Computed values

rhombohedral BiNbC2 (space group R3m); DFT (PBE) (remark: doubtful: it includes the strain energy of another functional's geometry); enthalpy of formation: 0.70 eV atom⁻¹
Cs2PtCl6 (space group Fm-3m), S substituting for Cl, 1 in 24; r2SCAN0; calculated HOMO-LUMO gap: 3.096 eV; net spin magnetisation per cell: 1 μB; largest single-site spin moment (m_max): 0.543 μB
Cu3Au-type ZrIr3(111), 13.8 Å slab; BLYP; WF: 4.01 eV
orthorhombic NiAl2O4 (nickel aluminate) (space group Fddd), neutral vacant nickel site (Va_Ni), 28-atom simulation cell; r2SCAN meta-GGA; D(E) averaged from about 0.4 eV below to about 0.4 eV above EF: 0.148 states/eV per atom; electron spin polarization in an energy window around EF: -75.96 %; net spin magnetisation per cell: 8 μB; largest single-site spin moment (m_max): 1.877 μB
monoclinic W2MoSi6(100) (space group C2/m), 11.8 Å slab; revPBE (remark: doubtful: it includes the strain energy of another functional's geometry); surface energy σ: 2.27 J/m²
monoclinic Pb3Si3N8 (space group C2); r2SCAN+D3(BJ); D(E) averaged from about 0.4 eV below to about 0.4 eV above EF: 0.028 states/eV per atom
tetragonal Cu3Se2 (space group P-421m); DFT (PBEsol); lattice parameter a: 6.249 angstrom; c: 4.342 angstrom; density ρ: 6.826 g/cm^3; average distance from each atom to its closest neighbor: 2.423 angstrom; min. internuclear distance: 2.402 angstrom [expt.: a = 6.402, c = 4.276 Å (umangite, tetragonal), density 6.604 g/cm³ (umangite, tetragonal, 298 K, natural mineral)]
Ga3P2As (space group P3m1), (11-20) surface, 5.9 Å film; HSE06@PBE; calculated band gap: 1.08 eV
monoclinic MgCuO2 (space group P21/m); r2SCAN meta-GGA; lattice parameter a: 7.442 angstrom; lattice constant b: 2.862 angstrom; c: 7.459 angstrom; β angle of the conventional unit cell: 97.89 degrees
trigonal Y3ScIn4Al4N12 (space group P3m1), substitutional oxygen impurity at the nitrogen site (O_N) (site 4 of 6), 1/12 substitution; DFT-LDA; calculated largest spacing between adjacent energy levels near the Fermi level: 1.464 eV; calculated HOMO-LUMO gap: 0.000 eV
c-boron nitride(110), 11.5 Å slab; r2SCAN meta-GGA; electron affinity (EA): 3.85 eV [expt.: BN (cubic, F-43m): electron affinity -0.3 eV]
zinc-blende SiGe (space group F-43m), (110) surface, 11.9 Å film, hydrogen-capped; HSE06@PBE; ionization potential (IP): 4.83 eV